Simulation summary

Q: What does r2SCAN give for cubic Mg2Si (magnesium silicide) in Fm-3m, #225 (ε_biax = +1% in the (111) plane)?
A: The lowest optical phonon at the zone centre (negative if imaginary) is 259.8 cm⁻¹.

Q: What does r2SCAN give for tetragonal MgY2SiN4 in I-42m, #121?
A: The lowest optical phonon at the zone centre (negative if imaginary) is 170.1 cm⁻¹, the mean electronic relative permittivity is 5.572, the long-wavelength refractive index (mean over directions) is 2.361 and the birefringence (extraordinary less ordinary index) is 0.069.

Task: estimate the PET-MAD-S 1.6 (machine-learned potential) result for trigonal ordered BeZnS1.25Se0.75 in P3m1, #156.
Answer: lowest optical phonon at the zone centre (negative if imaginary) 36.03 cm⁻¹, mean lattice thermal conductivity at 300 K 16.75 W/(m K), lattice thermal conductivity across the c axis at 300 K 19.91 W/(m K), lattice thermal conductivity along the c axis at 300 K 10.43 W/(m K) and mean lattice thermal conductivity at 300 K with a single isotope of each element 18.18 W/(m K)

Task: estimate the HSE06 result for Ti4HfC4 in I4/m.
Answer: lowest optical phonon at the zone centre (negative if imaginary) 152.5 cm⁻¹